Simulation summary

According to hybrid DFT (HSE06), a pair made of Cl replacing O and Ge replacing Al (ClO–GeAl) in sapphire (Al2O3) (remark: the host may rearrange around Cl_O(-1); some electrons of Ge_Al(-3) may be the host's own) has a complex binding energy for Fermi level at the conduction band minimum (positive means attraction) of 1.58 eV. At the DFT (r2SCAN) level, the (10-10) face of Fe5Si in P-3m1, no. 164 (2 Fe termination above FeSi) shows a magnetization integrated within the sphere around each topmost Fe atom of 2.87 μB. At the hybrid DFT (HSE06) level, the (001) surface of Y2Mo3O12 in Pba2 (ending in O over Mo and 2 O, from the bulk band edges) shows an ionisation energy of 9.8 eV. At the DFT (r2SCAN) level, the (010) surface of Ba3Sc(CO3)F7 in Cmcm (ending in half a plane of F over C) shows an outward shift δz of outer F atoms with respect to mid-slab of -0.41 Å. At the DFT (r2SCAN) level, the (11-22) face of LaCo4B in P6/mmm, no. 191 (Co termination above 2 Co) shows an azimuthally averaged tensile surface stress of 1.4 N/m. According to DFT (r2SCAN), a pair made of F replacing C and P replacing C (FC–PC) in 4H-SiC in P63mc, no. 186 (remark: F_C–P_C(+4) may not be converged) has a metastable (4+/3+) transition level above the valence band of 0.06 eV. According to DD-RSH-CAM, a S monovacancy (VS) in monoclinic Ga2S3 (Wyck. 4a, frac. coords. 0.2 0.09 0.63) (remark: further charges may be stable) has a (2+/0) transition level above the valence band of 0.98 eV, a (2+/0) transition level below the conduction band of 2.54 eV, a (0/2−) transition level above the valence band of 2.95 eV and a (0/2−) transition level below the conduction band of 0.57 eV. According to r2SCAN with HSE06 band edges, an O self-interstitial (O(i)) in Al4GeO8 in C2/m, no. 12 has a (+/0) donor level above the valence band of 1.33 eV, a (+/0) donor level below the conduction band of 4.61 eV, a (0/−) acceptor level above the valence band of 2.48 eV, a (0/−) acceptor level below the conduction band of 3.47 eV, a (−/2−) double acceptor level above the valence band of 3.08 eV and a (−/2−) double acceptor level below the conduction band of 2.87 eV. According to DFT (r2SCAN), the (111) face of Sr6In2N in Fm-3m, no. 225 (Sr3In termination above N) has an electron work function of 3.1 eV. At the DFT (r2SCAN) level, the (01-12) face of delafossite AgInO2 (O termination above AgIn) shows a surface energy γ of 0.8 J/m^2. According to r2SCAN with HSE06 band edges, S replacing O (SO) in Sm(IO3)3 in P21/c, no. 14 (4e Wyckoff site, (x, y, z) = (0.36, 0.66, 0.05)) (remark: further charges may be stable) has a no-phonon line energy for electron trapping by the defect in charge state +1 of 2.68 eV, a Franck–Condon shift for electron capture at charge +1 of 0.88 eV, a mean phonon energy E_ph for capture of an electron by the +1 charge state of 55 meV, a lower bound on the Huang–Rhys factor S for electron capture in charge state +1 of 16.0, a classical ΔE_b for nonradiative electron capture at charge +1 of 0.93 eV and a PL band maximum ħω_max for radiative capture of a CBM electron in charge state +1 of 1.81 eV. At the r2SCAN with HSE06 band edges level, S replacing P (SP) in IrPTe in Pbca, no. 61 (at the chemical potential limit most favorable to the defect) shows a defect formation energy ΔH_D,q (q = +1, E_F = E_V) of 0.07 eV, a defect formation energy ΔH_D,q (q = 0, E_F = E_V) of 1.35 eV and a defect formation energy ΔH_D,q (q = -1, E_F = E_V) of 2.93 eV. According to DFT (r2SCAN), the (010) face of Cr2P5O16 in P2/c, no. 13 (2 P termination above 4 O) has an outward shift δz of outer P atoms with respect to mid-slab of -1.13 Å. At the DFT (r2SCAN) level, the (11-22) surface of La5Sn3C in P63/mcm (ending in Sn over 2 La) shows a surface energy γ of 0.8 J/m^2. According to r2SCAN+rVV10 with HSE06 band edges, a Ga monovacancy (VGa) in La3ZnGaSe7 in P63, no. 173 (remark: further charges may be stable) has a (+/−) transition level above the valence band of 0.66 eV, a (+/−) transition level below the conduction band of 1.79 eV, a (2−/3−) triple acceptor level above the valence band of 1.14 eV and a (2−/3−) triple acceptor level below the conduction band of 1.32 eV. According to DFT (r2SCAN), the (100) surface of ThNiSn in F-43m (ending in ThSn over Ni) has an electron work function of 3.3 eV.